DFT results

rhombohedral CMoTi (R3m, rhombohedral), at the lattice parameters of TiTaC; r2SCAN+SOC; N(E) within ~0.2 eV of EF 0.672 states/eV per atom; average Fermi velocity 2.479 10⁵ m/s